{"compound": "amorphous HfO2 with 6.7 F per nm²", "system": "top Hf atom (originally bonded to 5 F and 1 O), 1.19 nm² cell", "method": "r2SCAN+rVV10", "remark": "one patch of a glass that a learned potential made; the surface is metastable, as it has a lower form", "net Bader charge on the Hf atom [e]": 2.81, "minimum bond length of the Hf atom to the surface [angstrom]": 1.96}